DFT results

DFT (PBEsol) gives WO$_{3}$ (tungsten trioxide) (P4/nmm) an isotropic shear modulus μ (Hill approximation) of 100.2 GPa, a Hill-averaged Young's modulus of 255.1 GPa, a ΔE relative to P6/mmm of -16.99 meV/atom, a Poisson's ratio (Voigt–Reuss–Hill average) of 0.274 and an isotropic aggregate V$_{P}$ of 6.820 km s⁻¹.

PET-OMat-S (machine-learned potential) predicts that AgSbS$_{2}$ (silver antimony sulfide) (R3m) has an isotropic shear modulus μ (Hill approximation) of 9.98 GPa, a Hill-averaged Young's modulus of 28.21 GPa, a c$_{11}$ of 70.50 GPa, a c$_{12}$ of 33.74 GPa, a c$_{13}$ of 46.50 GPa and a c$_{33}$ of 118.8 GPa.

DFT (PBE) predicts that ordered ScIn$_{0.5}$Al$_{0.5}$O$_{3}$ (R3) has an isotropic shear modulus μ (Hill approximation) of 84.26 GPa, a Hill-averaged Young's modulus of 217.6 GPa, a c$_{11}$ of 317.9 GPa, a c$_{12}$ of 141.8 GPa and a c$_{13}$ of 103.4 GPa.

PET-MAD-S 1.6 (machine-learned potential) gives Sn6GeSi9 (R3m) an isotropic shear modulus μ (Hill approximation) of 32.25 GPa, a Hill-averaged Young's modulus of 82.45 GPa, a c$_{11}$ of 109.8 GPa, a c$_{12}$ of 38.09 GPa, a c$_{13}$ of 34.49 GPa and a c$_{33}$ of 125.0 GPa.

DFT (PBEsol) gives Al$_{3}$As$_{2}$Sb (P3m1) (on the lattice of Ga3As2Sb) an isotropic shear modulus μ (Hill approximation) of 34.98 GPa, a Hill-averaged Young's modulus of 89.62 GPa, a c$_{11}$ of 120.8 GPa, a c$_{12}$ of 43.90 GPa and a c$_{13}$ of 38.19 GPa.

DFT (PBEsol) gives AsNa$_{3}$Se$_{4}$ (I-43m) (on the lattice of Na3PSe4) an isotropic shear modulus μ (Hill approximation) of 8.60 GPa, a Hill-averaged Young's modulus of 23.24 GPa, a c$_{11}$ of 42.33 GPa, a c$_{12}$ of 17.82 GPa and a c$_{44}$ of 6.76 GPa.

PET-OMat-S (machine-learned potential) predicts that C$_{5}$Ta$_{3}$W$_{2}$ (C2/m) has an isotropic shear modulus μ (Hill approximation) of 164.9 GPa and a Hill-averaged Young's modulus of 422.8 GPa.

PET-MAD-S 1.6+D3(BJ) (machine-learned potential) predicts that Hg4SSe3 (Pm) has an isotropic shear modulus μ (Hill approximation) of 12.58 GPa, a Hill-averaged Young's modulus of 34.85 GPa, a Poisson's ratio (Voigt–Reuss–Hill average) of 0.385, an isotropic aggregate V$_{P}$ of 2.930 km s⁻¹, an isotropic aggregate V$_{S}$ of 1.267 km s⁻¹ and a Debye temperature Θ$_{D}$ from the average sound velocity of 139.7 K.

SevenNet-0 (machine-learned potential) gives AuCu3Sn4 (P2/m) an isotropic shear modulus μ (Hill approximation) of 16.43 GPa and a Hill-averaged Young's modulus of 46.17 GPa.

DFT (PBEsol) gives Ga2AlPAs2 (P3m1) an isotropic shear modulus μ (Hill approximation) of 44.48 GPa, a Hill-averaged Young's modulus of 111.5 GPa, a c$_{11}$ of 143.6 GPa, a c$_{12}$ of 46.42 GPa and a c$_{13}$ of 36.88 GPa.

Stillinger-Weber (force field) predicts that ordered Hg$_{0.25}$Zn$_{0.75}$Te (P3m1) has an isotropic shear modulus μ (Hill approximation) of 18.52 GPa, a Hill-averaged Young's modulus of 49.40 GPa, a c$_{11}$ of 78.76 GPa, a c$_{12}$ of 38.47 GPa, a c$_{13}$ of 34.15 GPa and a c$_{33}$ of 74.88 GPa.

DFT-LDA gives BaHF (barium hydride fluoride) (F-43m) an isotropic shear modulus μ (Hill approximation) of 24.78 GPa, a Hill-averaged Young's modulus of 64.06 GPa, a c$_{11}$ of 79.41 GPa, a c$_{12}$ of 37.49 GPa and a c$_{44}$ of 27.71 GPa.

r2SCAN+D3(BJ)-ATM predicts that BGaNP (P3m1) has an isotropic shear modulus μ (Hill approximation) of 129.2 GPa, a Hill-averaged Young's modulus of 310.7 GPa, a c$_{11}$ of 373.1 GPa, a c$_{12}$ of 80.63 GPa and a c$_{13}$ of 50.00 GPa.

DFT (PBE) gives HfSe2 (I-42d) an isotropic shear modulus μ (Hill approximation) of 5.39 GPa, a Hill-averaged Young's modulus of 12.86 GPa, a c$_{11}$ of 13.44 GPa, a c$_{12}$ of -0.73 GPa and a c$_{13}$ of 6.38 GPa.

PET-OMAD-S (machine-learned potential) gives ordered CdS$_{0.5}$Te$_{0.5}$ (R3m) an isotropic shear modulus μ (Hill approximation) of 13.58 GPa, a Hill-averaged Young's modulus of 37.18 GPa, a c$_{11}$ of 70.93 GPa, a c$_{12}$ of 36.09 GPa, a c$_{13}$ of 32.52 GPa and a c$_{33}$ of 80.66 GPa.

MACE-MPA-0 (machine-learned potential) predicts that CaO$_{2}$Zn (P-6m2) has an isotropic shear modulus μ (Hill approximation) of 34.12 GPa, a Hill-averaged Young's modulus of 91.87 GPa, a c$_{11}$ of 136.4 GPa, a c$_{12}$ of 103.2 GPa, a c$_{13}$ of 62.46 GPa and a c$_{33}$ of 168.4 GPa.